DFT results

## InAlNSb in P3m1, (11-20) surface, 9.7 Å film
r2SCAN results
E_vac − E_F: 4.6 eV

## CaAl2Si2 in P-3m1, (11-20) surface, 6.2 Å film
LDA results
E_vac − E_F: 4.1 eV

## Cu, (001) surface slab, with a thickness of about 11 Å
PBE results
E_vac − E_F: 4.5 eV

## A15 W(001), 5.7-Å-thick slab
PBE results
E_vac − E_F: 3.8 eV
measured: W (Im-3m): work function 4.6 eV ((001) face, contact potential difference)

## C2CaGa2(110) in P2/m, #10, 7.7-Å-thick slab
r²SCAN+rVV10 results
E_vac − E_F: 3.8 eV

## MnCo in P-6m2, (11-20) surface, 6.1 Å film
PBEsol results
remark: doubtful
E_vac − E_F: 4.5 eV

## MoP(11-20) in P-6m2, #187, 8.0-Å-thick slab
r2SCAN results
E_vac − E_F: 4.5 eV

## MoPt, (001) surface slab, ~10 Å slab cut parallel to {10-10} of the hexagonal parent structure, with Ag occupying the outermost Pt sites
LDA results
E_vac − E_F: 5.2 eV

## RuCoGaAl in P4mm, (110) surface, 6.3 Å film
PBE results
E_vac − E_F: 4.8 eV

## CuFeI4 in P2/m, #10, two-dimensional (2D) nanosheet, 1-layer-thick film
LDA results
E_vac − E_F: 5.5 eV

## NiPtV(110) in Pmmm, #47, 6.4-Å-thick slab
PBE results
E_vac − E_F: 4.8 eV

## In(0001) in P6_3/mmc, #194, 19.4-Å-thick slab
PBE results
E_vac − E_F: 3.8 eV
measured: In (I4/mmm): work function 4.09 eV (polycrystal, photoelectric effect)

## Ge2NiPd(010) in Pmc2_1, #26, 12.0-Å-thick slab
PBEsol results
E_vac − E_F: 4.4 eV

## S6SnTaZr in Cm, #8, two-dimensional (2D) nanosheet, 1-layer-thick film
PBE+D3(BJ) results
E_vac − E_F: 5.5 eV

## lautite (AsCuS), (001) face, 8.1-Å-thick slab
PBEsol results
E_vac − E_F: 4.9 eV

## Rh2Sn(010) in Pnma, #62, 4.2-Å-thick slab
revPBE results
E_vac − E_F: 4.3 eV

## epsilon-FeSi-type NiSi(001), 4.5-Å-thick slab
PBE results
E_vac − E_F: 4.7 eV
measured: NiSi (Pnma): work function 4.82 eV

## FeNi(10-11) in R-3m, #166, 6.4-Å-thick slab
r2SCAN results
E_vac − E_F: 4.6 eV

## MgAg2 in Immm, (001) surface, 8.8 Å film
PBE+SOC results
E_vac − E_F: 3.9 eV

## CoNi2Si6 in Immm, (100) surface, 7.6 Å film
vdW-DF-C09 results
E_vac − E_F: 4.9 eV

## PtSeTe(11-20) in P3m1, #156, 7.8-Å-thick slab
PBEsol results
E_vac − E_F: 5.0 eV

## ordered Sc2In0.5Ga0.5(11-20) in P-6m2, #187, 5.0-Å-thick slab
PBE results
E_vac − E_F: 3.5 eV

## Mo4SSeTe6, neutral Te-on-Mo antisite (next to 2 Mo, 1 Se and 5 Te) in a sheet, 24-atom cell
r2SCAN results
remark: doubtful
E_vac − E_F: 4.8 eV

## WN2 in P63/mmc, (11-20) surface, 5.8 Å film
PBE results
E_vac − E_F: 3.9 eV

## CdHf4Pt(100) in C2/m, #12, 5.6-Å-thick slab
LDA results
E_vac − E_F: 4.1 eV

## NV(11-20) in P6_3/mmc, #194, 5.5-Å-thick slab
PBE results
E_vac − E_F: 3.8 eV
measured: NV (Fm-3m): work function 2.75 eV (thermionic emission)

## NaTh3(111) in Pm-3m, #221, 11.4-Å-thick slab
r²SCAN+SOC results
E_vac − E_F: 3.4 eV

## CoNiB2 in Amm2, (010) surface, 4.4 Å film
LDA results
E_vac − E_F: 5.0 eV

## Mo(001), 7.8-Å-thick slab
PBE results
E_vac − E_F: 4.0 eV
measured: work function 4.4 eV (single crystal, (001) face)

## C2TaZr(11-20) in R-3m, #166, 4.8-Å-thick slab
LDA results
E_vac − E_F: 3.7 eV

## Ge2HfSi2Ti(100) in C2, #5, 4.4-Å-thick slab
PBE results
E_vac − E_F: 4.2 eV

## C3NZr4(11-20) in R-3m, #166, 6.6-Å-thick slab
LDA results
E_vac − E_F: 3.4 eV